{"compound": "Ba2Mg6Ag3", "space_group": "P-62m", "method": "DFT (r2SCAN)", "calculated band gap [eV]": 0.00}
{"compound": "Sr2ScUO6", "space_group": "P21/c", "method": "r2SCAN+U", "calculated band gap [eV]": 2.64}
{"compound": "NaNd2RuO6", "space_group": "P21/c", "method": "hybrid DFT (HSE06)", "remark": "4f levels left out", "calculated least direct gap [eV]": 2.87}
{"compound": "La2Rh6As3", "space_group": "P-62m", "method": "DFT (r2SCAN)", "plasma frequency [eV]": 1.39, "rms Fermi velocity [×10⁵ m/s]": 1.36, "resistivity times mean free path [×10⁻¹⁶ Ω m²]": 46.1, "lowest plasma frequency [eV]": 0.96, "highest plasma frequency [eV]": 2.00, "resistivity times mean free path along best axis [×10⁻¹⁶ Ω m²]": 25.1}
{"compound": "AgZn3", "space_group": "Imm2", "method": "DFT (r2SCAN)", "field gradient Vzz (Ag) [×10²¹ V/m²]": -1.53, "field gradient's asymmetry (Ag)": 0.31}
{"compound": "Rb2GdIrO6", "space_group": "Fm-3m", "method": "DFT (r2SCAN)", "formation energy [eV per atom]": -1.83}
{"compound": "RuRhZnGe", "space_group": "F-43m", "method": "DFT (r2SCAN)", "absorption of a small sphere in water (400 to 700 nm) [μm²/μm³]": 16, "absorption of a small sphere in water (700 to 1350 nm) [μm²/μm³]": 9.2}
{"compound": "cesium tetrachloroaurate(III) (CsAuCl4)", "space_group": "C2/c", "method": "r2SCAN+rVV10", "volume [Å³ per atom]": 30.1}
{"compound": "Pd8Bi", "space_group": "I4/mmm", "method": "DFT (r2SCAN)", "colour CIELAB (L*)": 84, "colour CIELAB (a*)": 0.00, "colour CIELAB (b*)": 4, "colour CIELAB (C*)": 4}
{"compound": "MnCoGe4", "space_group": "I4/m", "method": "DFT (r2SCAN)", "elastic constant (C11) [GPa]": 222, "elastic constant (C12) [GPa]": 28.4, "elastic constant (C13) [GPa]": 50.8, "elastic constant (C33) [GPa]": 192, "elastic constant (C44) [GPa]": 38.4, "elastic constant (C66) [GPa]": 75.9}
{"compound": "Ba12RhAu6", "space_group": "R-3", "method": "DFT (r2SCAN)", "formation energy [eV per atom]": -0.56}
{"compound": "Ba2Pt3Zn6", "space_group": "P-62m", "method": "DFT (r2SCAN)", "elastic constant (C11) [GPa]": 104, "elastic constant (C12) [GPa]": 50.5, "elastic constant (C13) [GPa]": 41.2, "elastic constant (C33) [GPa]": 72.6, "elastic constant (C44) [GPa]": 17.9}